First-principles data

TASK on r2SCAN geometries gives heavily Sb-doped In2O3 (Ia-3) with 1.56% substitution on the In sublattice (4.8×10²⁰ cm⁻³) (dopants: neutral and periodic, site neighbors: 6 O, lattice: undoped r2SCAN, SOC: off) (remark: not checked against measurements) an electron–dopant coupling strength (RMS matrix element × cell volume, Δk = 0.54 Å⁻¹, 0.99 eV from the CB edge) of 230 eV Å³.

LAK on r2SCAN+rVV10 geometries predicts that MoTe2 (2H polytype, P63/mmc) containing 5.4×10²⁰ F atoms per cm³ on 2.08% of its Te lattice sites (bulk layered host, neutral dopants in periodic supercell geometry, lattice held at undoped r2SCAN+rVV10 values, site sym. m, w/o SOC) (remark: not checked against measurements; another form is close in energy, and other methods may prefer it) has an electron–dopant coupling strength (RMS matrix element × cell volume, Δk = 0.59 Å⁻¹, 0.02 eV from the CB edge) of 9 eV Å³.